{"compound": "α-cristobalite SiO₂(101) surface with a single-silanol density of 4.9 nm⁻²", "system": "reaction O-H* + Ru(tmm)(CO)3 → O-Ru(CO)3(tmm·H)* (Ru(tmm)(CO)3 = tricarbonyl(trimethylenemethane)ruthenium) at a full inhibitor layer of (dimethylamino)trimethylsilane (bound by SiMe3(NMe2) + H* → SiC3H9* + C2H7N; 2.5 per nm²), less one molecule per cell,, 1.63 nm² supercell", "method": "r2SCAN+rVV10", "Bader charge of the reacting O atom at the transition state [e]": -1.47, "Bader charge of the reacting H atom at the transition state [e]": 0.59, "Bader charge of the reacting Ru atom at the transition state [e]": 0.94, "Bader charge of the reacting C atom at the transition state [e]": -0.15}